Calculated properties

Compound & Symmetry & Case & Functional & Remark & Result \\
\hline
ordered Hf0.5Zr0.5O2 & Pc & N–Y defect pair (N_O–Y_Zr), polar orthorhombic phase, Hf and Zr in alternate (001) planes, charge +1, spin 1/2, on the O site with 2 Hf and 1 Zr at a mean 2.11 Å, about C1 symmetry, nucleus: Hf with 6 O at 2.01 to 2.20 Å and 1 N at 2.16 Å, 2.16 Å from the atom with the most spin & r2SCAN on HSE06 geometries & - & net spin on the atom (in its Voronoi cell) -0.012 electrons \\
VC & Fm-3m & O trapped at a vacancy of V, O next to 5 V, host C displaced off the lattice sites & r2SCAN+rVV10 on rescaled r2SCAN geometries & not checked against measurements; run without spin, though r2SCAN would give the crystal moments; the lone vacancy reconstructs, with host C displaced off the lattice sites & binding energy of interstitial O to the vacancy (positive if they attract, without zero-point energy) 3.84 eV; binding energy of interstitial O to the vacancy (positive if they attract, with zero-point energy from r2SCAN) 3.83 eV \\